{"formula": "reduced-density amorphous InGaZnO₄ (ρ = 5.24 g cm⁻³)", "case": "O atom (bonded to 2 In and 2 Zn; 3.32 Å from the defect) at an O vacancy (charge +2; the missing O was bonded to 2 In and 2 Zn; nearest metals Zn at 2.3 Å, In at 2.5 Å, Zn at 3.1 Å, Ga at 3.3 Å and In at 3.3 Å)", "xc": "r2SCAN", "remark": "such values missed their lab check; a learned potential made the glass", "C_Q(¹⁷O) [MHz]": 2.87, "asymmetry ηQ of the quadrupole coupling tensor": 0.10}